With r²SCAN+rVV10 with HSE06 band edges, we obtain for a tetragonal YSi2(001) contact to pyrite-type RuSe2(100) (remark: this method failed a lab check: a barrier's change between two metals on one substrate) a barrier height Φ_Bn of -0.109 eV and a barrier height Φ_Bp of 1.34 eV.